Simulation summary

1. the gas-phase dissociation V(O)Me⁻ → VO⁻ + CH3: ωB97M-V//ωB97X-D3(BJ) (remark: not checked against measurements) ΔE_diss(0 K) 2.44 eV
2. cubic O3 Sr1 Ti1 (100) surface (space group Pm-3m), cubic perovskite structure, 15.6 Å slab, relaxed in the 1×1 cell, cut between atomic planes 1.95 Å apart, with Sr and O outermost on one side and Ti and O on the other, on the side cut with Ti and O outermost, for the Sr atom 1.82 Å below the outermost atom: DFT-r2SCAN (remark: in r2SCAN the structure is unstable, or nearly so, even before it's strained; may depend on the slab's thickness) outward displacement from the ideal bulk position 0.11 Å, in-plane shift Δr∥ from the bulk lattice site 0.04 Å, Bader charge 1.62 e, nearest Sr–O separation 2.62 Å
3. hexagonal Ca1 Sn1 Zn1 (space group P6_3/mmc), r2SCAN-relaxed structure: r2SCAN + Boltzmann transport with a constant relaxation time (remark: this method missed its lab check on Hall coefficients for a constant mean free path; the mean Hall coefficient's sign depends on the scattering that is assumed; so anisotropic that a polycrystal's value can lie far from the mean) low-field Hall coefficient R0 for H ∥ a at T = 295 K 81.6 ×10⁻¹⁰ m³/C, ordinary Hall resistivity per unit field ρH/B at 295 K for weak B along c (negative for electron-like conduction) 129 ×10⁻¹⁰ m³/C, direction-averaged ordinary low-field Hall coefficient RH at 295 K (negative for electrons) 97.3 ×10⁻¹⁰ m³/C
4. zinc-blende InP (space group F-43m), vacancy of P, charge 0, spin 1/2, about D2d symmetry, nucleus: P with 4 In at 2.56 Å, 6.54 Å from the atom with the most spin, mean of 8 alike: DFT-HSE06 (remark: this charge is never the stable one; a mean over unlike nuclei or directions; the isotropic part lacks core polarization) smallest-magnitude principal value of the ³¹P hyperfine tensor 14.7 MHz, ³¹P principal hyperfine coupling constant (intermediate in magnitude) 14.9 MHz, ³¹P principal hyperfine coupling constant (largest in magnitude) 21.3 MHz
5. diamond cubic Si (space group Fd-3m), Zr interstitial, total magnetic moment 2 μB for q = +2 and 3 μB for q = +1: HISS (remark: the spin is unsure) configuration-coordinate difference ΔQ between the q = +2 and q = +1 equilibrium geometries 0.93 amu^½ Å, peak atomic displacement for the +2/+1 charge-state pair 0.06 Å
6. gas-phase dissociation SiMeCl2 → SiMeCl + Cl: ωB97M-V//ωB97X-D3(BJ) (remark: not checked against measurements) bond dissociation energy at 0 K 3.25 eV
7. surface reaction MoO((CH3)3CN)(ads) → MoO(ads) + (CH3)3CN(ads) on Mo(111): rev-vdW-DF2 (remark: this method missed its lab check) intrinsic activation energy of the surface step, from the adsorbed reactant 1.20 eV
8. free-standing HfO2 slab (parent phase: monoclinic P21/c, orientation: (100), cation layers: 6), NH groups replacing surface oxygen one for one, 1 per 27 Å² on each face: r2SCAN+rVV10 (remark: not checked against measurements; sensitive to the arrangement of H; the k-mesh can miss a band edge) bulk-referenced electron affinity (average of the two surfaces) 1.80 eV
9. gas-phase reaction Hf(MeCp)2(CH3)2 + cyclo[OSiH2OSiH2] → Hf(OSiH2OSiH2CH3)(MeCp)2(CH3), second reactant: a molecular model of a siloxane ring of two Si; surface modeled: silica: ωB97X-D3(BJ) partial charge on the product's hafnium atom (Hirshfeld scheme) 0.58 e, Hirshfeld charge of the reaction-site Si atom in the product 0.41 e
10. single Re atom on unsupported 1H-phase MoS2 monolayer with a pore left by removing one Mo and its full shell of six S: HSE06+rVV10 on r2SCAN+rVV10 geometries (remark: the same calculation in r2SCAN+rVV10 missed its lab check; includes a lasting relaxation of the sheet; the empty opening is metastable; a second code binds it more weakly) ETS (through-sheet penetration, free atom = 0) -6.80 eV
11. amorphous gallium zinc oxide with an atomic Ga:Zn ratio of 1:1, O atom (neighbours Ga at 1.85 Å (which has 3 O), Ga at 1.90 Å (4 O), Zn at 1.96 Å (4 O); 3.06 Å from the defect) at an O vacancy (charge +1; the missing O was bonded to 1 Ga and 3 Zn; nearest metals Ga at 1.8 Å, Zn at 2.1 Å, Zn at 2.7 Å, Ga at 2.8 Å and Zn at 3.1 Å): LAK on r2SCAN geometries (remark: a learned potential made the glass; this form is never the stable one in HSE06) Ns↑ − Ns↓ in the atom's PAW sphere 0.005 electrons, p-electron spin moment of the atom within its PAW sphere 0.059 electrons
12. reaction Ru(acac)(CO)2* → Ru(acac)(CO)* + CO* on Ru(0001), acac: acetylacetonate: harmonic transition-state theory on r2SCAN+rVV10//rev-vdW-DF2 (remark: the same calculation in rev-vdW-DF2 missed its lab check on barriers) 200 °C forward rate constant, log10(k/s⁻¹) 10.5, 300 °C forward rate constant, log10(k/s⁻¹) 11.3, 400 °C forward rate constant, log10(k/s⁻¹) 11.8, lg(k_rev/s⁻¹) at 300 °C, site-normalised, unit coverages 10.9
13. the gas-phase abstraction PtF6 + CH3 → PtF5 + CH3F: r2SCAN-D4//ωB97X-D3(BJ) (remark: the same calculation in ωB97M-V missed its lab check on transition metals' reaction enthalpies; strong spin-orbit coupling is left out) ΔH_rxn at 298 K -182.9 kJ mol⁻¹
14. one excess Cs atom in methyl-terminated silicate glass (SiCOH) having 2 methyl groups per 3 Si atoms, charge state +1, averaged over cells: PBEsol on r2SCAN geometries (remark: not checked against measurements; the glass is a bond-switching model) migration energy barrier to a distance of 10 Å, referenced to the lowest site 0.83 eV
15. α-cristobalite SiO2(101) slab bearing 4.9 single silanols (≡Si-OH) per square nanometer of surface, band of the O-H stretch of hydrogen-bonded OH bonded to Si (one mode per cell) at the reacting site after the step O-HfCl3* + H2O → O-HfCl2(OH)* + HCl (earlier: HfCl4 binds at O-H and loses Cl as HCl), 1.6 nm² surface cell: DFT-PBEsol (remark: the product may have lower forms) mean length of the bonds involved in the stretch 1.000 Å
16. gaseous TiCpF, name: (cyclopentadienyl)fluorotitanium: binary-encounter-Bethe (BEB) theory on Hartree-Fock orbitals with an ωB97M-V threshold (remark: not checked against measurements; Hartree-Fock's electronic state may differ from DFT's) total electron impact ionisation cross-section at 8 eV 0.141 Å², total electron impact ionisation cross-section at 10 eV 0.507 Å², total electron impact ionisation cross-section at 12 eV 1.33 Å², total electron impact ionisation cross-section at 15 eV 2.49 Å², total electron impact ionisation cross-section at 20 eV 5.31 Å², total electron impact ionisation cross-section at 30 eV 9.71 Å²
17. pseudomorphic Co on Fe(110), 1 monolayer: r2SCAN+rVV10 work function 4.72 eV, nearest-neighbor distance from the first layer to substrate Fe 2.38 Å, Bader partial charge per atom in the first layer -0.10 e, abs(ms) per atom in the topmost layer, Hirshfeld partitioning 1.95 μB, d-band center (εd) of the topmost layer relative to EF -1.81 eV
18. initially bare CoSi2(111), ending in a Si-Co-Si trilayer, after adsorbing 24.6 H per nm², removal of one surface atom as SiH4(g), 1.10 nm² supercell: RPBE//r2SCAN+rVV10 (remark: not checked against measurements; a rebuilt layer, which a real surface needn't reach; an upper bound) lowest-energy removal cost among the sites examined, any ligands taken off the surface -1.02 eV
19. single gas-phase pair of neutral F and Ge atoms, positive sign corresponds to δ+ on Ge, lowest electronic state obtained: scalar-relativistic r2SCAN dipole moment at R = 1 Å -2.49 D, dipole moment at R = 1.1 Å -2.05 D, dipole moment at R = 1.2 Å -1.57 D, dipole moment at R = 1.3 Å -1.03 D, dipole moment at R = 1.4 Å -0.46 D, dipole moment at R = 1.5 Å 0.14 D
20. gaseous ZrF4(NMe3), name: tetrafluoro(trimethylamine)zirconium: ωB97X-D3(BJ) Hirshfeld charge on Zr 0.86 e, Hirshfeld partial charge on each fluorine atom -0.28 e, Hirshfeld charge on the trimethylamine ligand 0.27 e
21. gaseous GaMeF⁺, singlet, cation of: fluoro(methyl)gallium: ωB97X-D3(BJ) zero-point energy EZP 1.052 eV, harmonic wavenumber of the lowest-frequency vibration 146 cm^-1, maximum harmonic vibrational wavenumber 3188 cm^-1
22. one Na atom on free-standing graphene with a 21.8° tilt boundary of pentagons and heptagons, where it lands, in a periodic sheet of 96 atoms: r2SCAN+rVV10 vacuum level on the atom's side minus Fermi level 3.39 eV
23. cubic Ga1 Sb1 (space group F-43m), substitutional In on the Ga sublattice at an anti-phase boundary on (110), in the q = 0 charge state: r2SCAN (VASP) net atomic charge of In from Bader analysis, site nearest the fault plane 0.4 e, minimum In–Ga separation for the site nearest the fault plane 2.567 Å, In off-site displacement (site nearest the fault plane) 0.02 Å, Bader charge of In far from the fault 0.5 e, smallest indium–antimony separation well away from the fault 2.790 Å, distance of the In atom from its ideal site in the bulk-like region far from the fault 0.00 Å
24. gas-phase dissociative ionization e⁻ + GeMeI → GeI + CH3⁺ + 2 e⁻: PBE0-D3(BJ)//ωB97X-D3(BJ) (remark: not checked against measurements) Eth (thermochemical, 0 K) 12.56 eV